Computed values

## Hf3ZrSe5Te3 (P1), Nb-for-Hf substitution (next to 4 Se and 2 Te), on 1 of 6 sublattice sites
r2SCAN+D3(BJ) results
remark: doubtful
substitution energy: 2.05 eV

## wurtzite-derived MnGeN2, Sb-for-Ge substitution, on 1 of 8 sublattice sites
HISS results
net spin magnetization integrated over the cell: 1 Bohr magnetons
largest atomic spin magnetic moment: 4.256 Bohr magnetons

## BaZnBiSb (C2/m), neutral Sb-on-Bi antisite, 32-atom cell, from the pure elements
r2SCAN results
formation energy: -0.12 eV

## Y2Au2Bi (P4/mbm), (100) surface, 11.8-Å-thick slab
HSE06 results
WF: 3.61 eV

## Hf10Zn4AlGa (Cmmm)
PET-MAD-S 1.6 (machine-learned potential) results
average volume per atom: 18.8 Å3/atom

## WSnS3Se (Imm2)
HSE06 results
remark: doubtful: it includes the strain energy of another functional's geometry
heat of formation: -0.43 eV per atom

## Pd2PtGe2 (Cmc21), (010) surface, 13.6-Å-thick slab
PBEsol results
surface energy σ: 1.15 J/m²

## BaZnGe, (11-20) film, about 9 Å thick, with La for the outermost Ba
r2SCAN results
WF: 3.38 eV

## PtNi5Sn2 (I4/mmm), Ge-for-Sn substitution, on 1 of 8 sublattice sites
PET-OMAD-S (machine-learned potential) results
substitution energy: -0.16 eV

## CsK2CdF5 (Immm), (100) surface, 8.7-Å-thick slab
vdW-DF3-opt2 results
remark: doubtful: it includes the strain energy of another functional's geometry
surface energy σ: 0.36 J/m²

## MnCo2InN (P2/m), Bi-for-In substitution, on 1 of 6 sublattice sites
r2SCAN results
remark: not the ground state
substitution energy: 1.66 eV

## MgZr2N3 (Pnma)
mBEEF results
DOS within ~0.4 eV of EF: 0.167 states/eV per atom